Computed values

When a neutral H interstitial in Li2MnTeO6 (C2) (30-atom cell, from the pure elements) is calculated with r2SCAN, the defect formation energy is -0.43 eV. We ran r2SCAN on a neutral thallium-site vacancy (V_Tl) in tetragonal TlRbClBr (P4/mmm, No. 123) (32-atom cell, chemical potentials of the pure elements) and found that its defect formation energy is 2.40 eV. When a neutral carbon-site vacancy (V_C) in orthorhombic ScLaC (Pmmn, No. 59) (36-atom cell, chemical potentials of the pure elements) is calculated with r2SCAN+SOC (remark: doubtful: it includes the strain energy of another functional's geometry), the defect formation energy is 1.61 eV. When a neutral aluminum-on-copper antisite defect (Al_Cu) in L21 AlCu2Mn (32-atom cell, chemical potentials of the pure elements) is calculated with PBEsol, the defect formation energy is 0.27 eV. When a neutral zirconium-site vacancy (V_Zr) in orthorhombic cesium zirconate (Cmcm, No. 63) (36-atom cell, chemical potentials of the pure elements) is calculated with SevenNet-l3i5+D3(BJ) (machine-learned potential), the defect formation energy is 14.76 eV. We ran r2SCAN on a neutral arsenic-site vacancy (V_As) in tetragonal AuPd5As (P4/mmm, No. 123) (28-atom cell, chemical potentials of the pure elements) and found that its defect formation energy is 3.00 eV. We ran HSE06 on a neutral barium-on-magnesium antisite defect (Ba_Mg) in tetragonal MgSrBa2O (P4/mmm, No. 123) (30-atom cell, chemical potentials of the pure elements) (remark: doubtful: it includes the strain energy of another functional's geometry) and found that its defect formation energy is 1.69 eV. We ran r2SCAN on a neutral native palladium interstitial (Pd_i) in orthorhombic PdNaPS4 (Fmmm, No. 69) (28-atom cell, chemical potentials of the pure elements) and found that its defect formation energy is 1.24 eV. We ran PBEsol on a neutral H interstitial in ScNi6P4 (P-6m2) (33-atom cell, from the pure elements) and found that its defect formation energy is 1.08 eV. We ran r2SCAN+rVV10 on a neutral sulfur-on-selenium antisite defect (S_Se) (next to 4 Cd) in trigonal Zn6Cd2S5Se3 (P3m1, No. 156) (48-atom cell, chemical potentials of the pure elements) and found that its defect formation energy is -0.42 eV. When a neutral aluminum-site vacancy (V_Al) (site 5 of 5) in monoclinic Al5NAs4 (Cm, No. 8) (50-atom cell, chemical potentials of the pure elements) is calculated with optB86b-vdW (remark: doubtful: it includes the strain energy of another functional's geometry), the defect formation energy is 2.53 eV. We ran MACE-MPA-0 (machine-learned potential) on a neutral potassium-site vacancy (V_K) (next to 4 F and 2 H) in tetragonal K3H2F (I4/mmm, No. 139) (30-atom cell, chemical potentials of the pure elements) and found that its defect formation energy is 1.17 eV.